First-principles data

monoclinic SeS in P2, 1.5 GPa | PBE+D3(BJ) | atomic volume: 21.9 Å3/atom
orthorhombic Ni3AgAl4 in Cmmm | PET-OMat-S (machine-learned potential) (remark: without LO-TO splitting) | highest optical phonon frequency at Γ: 346 1/cm